Computed values

At the HSE06-D3(BJ)//r2SCAN+rVV10 level, the reaction Hf(NEtMe)4 → HfC12H32N4(H)* (in which the surface's O-H bond parts, with what it took from the surface in brackets; Hf(NEtMe)4 = tetrakis(ethylmethylamido)hafnium) on a-HfO2 slab with 6.7 surface OH per nm² (1.19 nm² cell) (remark: not checked against measurements; one patch of a glass that a learned potential made) shows a reaction energy before product desorption, relative to the separated reactants of -3.00 eV.
At the r2SCAN+rVV10 level, the reaction SiMe2(nOct)(NMe2) → SiMe2(nOct)* + NMe2* (SiMe2(nOct)(NMe2) = (dimethylamino)dimethyl(octyl)silane) on clean TiN(100) (1.78 nm² cell) (remark: not checked against measurements) shows an E(adsorbed products) − E(separated reactants), with the surface annealed of -1.13 eV.